compound, symmetry, system, theory, remark, result, experiment
L10 CoNi, -, -, PBEsol, -, DOS within ~0.4 eV of EF 1.175 states/eV per atom; spin polarisation of the electronic states near the Fermi level -69.96 %; largest local spin magnetic moment μ_spin 1.641 μB; total energy with respect to the R3̄m-ordered phase -1.584 meV/atom, "CoNi (Fm-3m): ordered moment 1.8 μB (for Co, neutron diffraction)"
Ti₃CrMo₂N₆, P6̄, "(0001) in-plane biaxial strain of +1.5%, no out-of-plane cell relaxation", PBEsol, -, "DOS within ~0.4 eV of EF 0.321 states/eV per atom; spin polarisation of the electronic states near the Fermi level 23.72 %; largest local spin magnetic moment μ_spin 0.614 μB; total energy per atom referenced to zero strain 9.142 meV/atom; average in-plane normal stress (+ tensile, − compressive) 9.813 GPa", -
W₃MoSi₈, P2/m, "(010) in-plane biaxial strain of +3%, no out-of-plane cell relaxation", PBEsol, -, "DOS within ~0.4 eV of EF 0.164 states/eV per atom; total energy per atom referenced to zero strain 41.67 meV/atom; average in-plane normal stress (+ tensile, − compressive) 15.38 GPa", -
Hf₂Zr₂Ti₃N₇, R3m, (0001) plane strained biaxially by +1.5%, LDA, -, "DOS within ~0.4 eV of EF 0.351 states/eV per atom; average in-plane normal stress (+ tensile, − compressive) 7.172 GPa", -
Ga₂NP, Amm2, -, PBE+D3(BJ), -, DOS within ~0.4 eV of EF 0.054 states/eV per atom, -
Fe₇Pt₈Mn, Cmmm, -, AM05, -, DOS within ~0.4 eV of EF 0.812 states/eV per atom; spin polarisation of the electronic states near the Fermi level -27.09 %; largest local spin magnetic moment μ_spin 3.374 μB, -
Sc₂PtCdZn₂, Amm2, applied [100]–[010] shear of +3.6%, WC, -, DOS within ~0.4 eV of EF 0.736 states/eV per atom, -
TiCu3Al8, C222, -, r²SCAN, -, DOS within ~0.4 eV of EF 0.374 states/eV per atom, -
Ta8CN7, Pm, "+3% uniaxial strain along [100], other dimensions held", PBEsol, -, DOS within ~0.4 eV of EF 0.317 states/eV per atom; total energy per atom referenced to zero strain 12.47 meV/atom; applied uniaxial stress (σ > 0 for tension) 10.17 GPa, -
Re4S5SeTe2, P3m1, at 2 GPa, PBE+D3(BJ), -, DOS within ~0.4 eV of EF 0.666 states/eV per atom; spin polarisation of the electronic states near the Fermi level 2.60 %, -
Mn₂FePtNi₁₂, Pmmm, "(010) in-plane biaxial strain of +2%, no out-of-plane cell relaxation", PBEsol, -, "DOS within ~0.4 eV of EF 1.135 states/eV per atom; spin polarisation of the electronic states near the Fermi level -32.40 %; largest local spin magnetic moment μ_spin 3.349 μB; total energy per atom referenced to zero strain 11.48 meV/atom; average in-plane normal stress (+ tensile, − compressive) 8.097 GPa", -
Co3Ni2Si10, I4/mmm, -2.4% biaxial strain in the (110) plane, r²SCAN, -, DOS within ~0.4 eV of EF 0.200 states/eV per atom, -
WO₂, P2₁/c, lattice parameters set to ZrO₂ values, PBE, -, DOS within ~0.4 eV of EF 0.819 states/eV per atom, -
FeTe, Cmcm, -, rSCAN, -, DOS within ~0.4 eV of EF 0.703 states/eV per atom; largest local spin magnetic moment μ_spin 2.158 μB, "FeTe (P4/nmm): ordered moment 2 μB (for Fe, approximate value, slight excess Fe, neutron diffraction)"
HfV₂H₄, I4₁/a, (001) plane strained biaxially by -1.5%, PBE, -, "DOS within ~0.4 eV of EF 0.486 states/eV per atom; total energy per atom referenced to zero strain 2.666 meV/atom; average in-plane normal stress (+ tensile, − compressive) -3.305 GPa", -
HfMoN₂, P3m1, -, r²SCAN, -, DOS within ~0.4 eV of EF 0.382 states/eV per atom, -
AlB₅As₆, Amm2, under 2 GPa pressure, GFN1-xTB (tight binding), -, DOS within ~0.4 eV of EF 0.109 states/eV per atom, -
CoRuNi, P3m1, -, revPBE, doubtful, DOS within ~0.4 eV of EF 1.344 states/eV per atom; largest local spin magnetic moment μ_spin 1.551 μB, -
SbVSe₂Te₂, P2/m, -, LDA, -, DOS within ~0.4 eV of EF 0.521 states/eV per atom; largest local spin magnetic moment μ_spin 0.834 μB, -
MoTiS4, P-3m1, -, PBE+D3(BJ), -, DOS within ~0.4 eV of EF 0.200 states/eV per atom, -
Fe₂AsBr, P6̄m2, spin-paired calculation, PBEsol, -, DOS within ~0.4 eV of EF 1.545 states/eV per atom; total energy with respect to the ferromagnetically initialised solution 259.8 meV per Fe atom, -
Sb4TeSe, P-3m1, -, r2SCAN+D3(BJ), doubtful, DOS within ~0.4 eV of EF 0.411 states/eV per atom, -
Ru₂PS₂Br, P2₁, (001) plane strained biaxially by +1.5%, PBEsol, "doubtful: the average over energy may be far from the value at the Fermi level itself, and can even change the other way", DOS within ~0.4 eV of EF 0.224 states/eV per atom, -
AgAuSb, P4/nmm, -, r²SCAN, -, DOS within ~0.4 eV of EF 0.344 states/eV per atom, -
Ti₃TaNb₄Ru₈, P4mm, under 16 GPa pressure, PBE+SOC, -, DOS within ~0.4 eV of EF 0.740 states/eV per atom, -
Au₃Al₂GaSe₆, Cm, -, revPBE, -, DOS within ~0.4 eV of EF 0.321 states/eV per atom, -
TaWSe₄, C2/m, "uniaxial strain ∥ [001]: +3%, transverse dimensions constant", PBE+D3(BJ), doubtful, DOS within ~0.4 eV of EF 0.451 states/eV per atom, -
WMoN₂, P6̄m2, "P6̄m2 ordering, 25% unlike pairs", r²SCAN, -, DOS within ~0.4 eV of EF 0.548 states/eV per atom, -
Au₂CuIn, P3m1, -, r²SCAN, -, DOS within ~0.4 eV of EF 0.290 states/eV per atom, -
TaGe2Sb, P3m1, on the lattice of VGe2Sb, rev-vdW-DF2, -, DOS within ~0.4 eV of EF 0.575 states/eV per atom, -
Ni₄S₅F₃, Imm2, -, PBEsol, -, DOS within ~0.4 eV of EF 0.449 states/eV per atom; spin polarisation of the electronic states near the Fermi level -42.25 %; largest local spin magnetic moment μ_spin 1.182 μB, -
Co2PAs2Cl, P21, +3.6% shear strain between [001] and [010], PBE, "doubtful: the average over energy may be far from the value at the Fermi level itself, and can even change the other way", DOS within ~0.4 eV of EF 0.343 states/eV per atom, -